First-principles data

When Te4Zr5 (space group I4/m, #87) is calculated with HISS, the average DOS within approximately ±0.2 eV of the Fermi level is 0.502 states/eV per atom.